Formula	Case	Theory	Remark	Length of the hop over the barrier [Å]	Largest net move of an atom of the glass in the hop over the barrier [Å]	Barrier of that single hop from its shallower side (at coarser settings) [eV]	Barrier of that single hop from its deeper side (at coarser settings) [eV]
hydrogenated a-SiC containing 42 atom % H (Si40C44H60 supercell)	one CO molecule, at one cell's bottleneck, in a ring of 9 Si and 9 C atoms, centred 1.61 Å from the nearest atom of the undisturbed glass, closest contact C to H 1.85 Å	r2SCAN+rVV10	the glass is a bond-switching model; for the intact gas, which may also react with the glass	5.6	2.4	1.15	2.09
La2Si2O7 with an amorphous structure	one He atom, at one cell's bottleneck, in a ring of 3 La, 1 Si and 4 O atoms, centred 1.54 Å from the nearest atom of the undisturbed glass, closest contact He to O 2.30 Å	r2SCAN+rVV10	a learned potential made the glass; bonds of the glass change	4.9	0.6	0.43	0.95
Hf2Si2O5N2 with an amorphous structure	one N2 molecule, at one cell's bottleneck, in a ring of 3 Hf, 1 Si, 3 N and 1 O atoms, centred 2.15 Å from the nearest atom of the undisturbed glass, closest contact N to N 2.34 Å	r2SCAN+rVV10	a learned potential made the glass; for the intact gas, which may also react with the glass; the gas is partly an ion, which semilocal DFT favours	4.2	0.3	1.51	1.79
amorphous GeSe2	one CH4 molecule, at one cell's bottleneck, centred 1.84 Å from the nearest atom of the undisturbed glass, closest contact H to Se 2.52 Å	r2SCAN+rVV10	a learned potential made the glass; the gas only turns or shifts at the saddle; the barrier is only a lower bound for its path; a lower path may be missing	0.0	0.0	0.16	0.16